DFT results

crystal & space group & case & method & remark & formation energy [eV] \\
\hline
BaRhAl6 & No. 123 & neutral Va(Ba), 32-atom host supercell, chemical potentials taken from the elemental phases & LDA & doubtful: it includes the strain energy of another functional's geometry & 3.73 \\
Sr2Mg2SiGe & No. 99 & neutral Mg(Ge), 24-atom host supercell, chemical potentials taken from the elemental phases & r²SCAN+SOC & - & 2.89 \\
Hf2Zr2O & No. 123 & neutral Va(Hf) (12-fold site), 40-atom host supercell, chemical potentials taken from the elemental phases & BEEF-vdW & doubtful: it includes the strain energy of another functional's geometry & 2.79 \\
GaAl5P4As2 & No. 156 & neutral Va(P) (site 4 of 4), 36-atom host supercell, chemical potentials taken from the elemental phases & MACE-MPA-0+D3(BJ) (machine-learned potential) & - & 3.65 \\
SiGe5N8 & No. 6 & neutral Si(Ge) (site 2 of 5), 28-atom host supercell, chemical potentials taken from the elemental phases & SevenNet-l3i5 (machine-learned potential) & - & -2.35 \\
Sn4SiGe5 & No. 8 & neutral Si(Ge) (site 5 of 5), 30-atom host supercell, chemical potentials taken from the elemental phases & SevenNet-0 (machine-learned potential) & - & 0.20 \\
In3GaAs4 & No. 25 & neutral Ga(i), 32-atom host supercell, chemical potentials taken from the elemental phases & r2SCAN & - & 2.63 \\
InAl4P4As & No. 44 & neutral Va(Al) (site 2 of 4), 30-atom host supercell, chemical potentials taken from the elemental phases & r2SCAN & - & 4.88 \\
In5NP4 & No. 82 & neutral Va(In) (next to 1 N), 30-atom host supercell, chemical potentials taken from the elemental phases & HSE06 & doubtful: it includes the strain energy of another functional's geometry & 3.69 \\
ScAuOSe & No. 4 & neutral Va(O) (site 1 of 2), 32-atom host supercell, chemical potentials taken from the elemental phases & PBEsol & - & 5.75 \\
BaPdGe2 & R-3m & neutral Ge vacancy, 52-atom cell, from the pure elements & r2SCAN & - & 1.22 \\
YSc3In3N7 & Cm & neutral In vacancy (site 1 of 3), 42-atom cell, from the pure elements & optB88-vdW & doubtful: it includes the strain energy of another functional's geometry & 4.61 \\
Au4Hf2ZrSn4 & No. 121 & neutral Va(Sn) (site 2 of 2), 33-atom host supercell, chemical potentials taken from the elemental phases & PBEsol & - & 3.49 \\
Y3Ru2Al9 & No. 71 & neutral Va(Y) (17-fold site), 42-atom host supercell, chemical potentials taken from the elemental phases & PBEsol & - & 4.27 \\
V4AgTe8 & No. 119 & neutral Ag(Te) (4-fold site), 26-atom host supercell, chemical potentials taken from the elemental phases & PBEsol & - & 1.80 \\
CaPt3Cu2 & No. 191 & neutral Ca(Cu), 36-atom host supercell, chemical potentials taken from the elemental phases & PBEsol & - & -0.16 \\
Ti3ZnN & No. 194 & neutral Va(Ti), 30-atom host supercell, chemical potentials taken from the elemental phases & PET-OMAD-S (machine-learned potential) & - & 2.90 \\
Mg7TiH16 & Fm-3m & neutral Ti-on-Mg antisite (site 2 of 2), 24-atom cell, from the pure elements & PBEsol & - & -1.60 \\
Sr3Ag8In3 & C2/m & neutral In-on-Ag antisite (6-fold site), 28-atom cell, from the pure elements & HSE06 & doubtful: it includes the strain energy of another functional's geometry & -0.32 \\
Rb2Ti6O13 (rubidium hexatitanate) & No. 12 & neutral Va(Ti) (site 1 of 3), 42-atom host supercell, chemical potentials taken from the elemental phases & PBEsol & - & 12.93 \\
BaSr2Mg & No. 12 & neutral C(i), 32-atom host supercell, chemical potentials taken from the elemental phases & r²SCAN+SOC & doubtful: it includes the strain energy of another functional's geometry & 1.26 \\
MgMnO2 & No. 11 & neutral Mn(Mg) (site 2 of 2), 32-atom host supercell, chemical potentials taken from the elemental phases & r2SCAN & doubtful: two programs disagree under PBEsol & 2.24 \\
Ba2Zn4Ga3Ge & No. 21 & neutral Ge(Ga) (5-fold site), 30-atom host supercell, chemical potentials taken from the elemental phases & LDA & doubtful: it includes the strain energy of another functional's geometry & -0.35 \\
MgNbRuAl & No. 216 & neutral Mg(Ru), 32-atom host supercell, chemical potentials taken from the elemental phases & LDA & doubtful: it includes the strain energy of another functional's geometry & 4.07 \\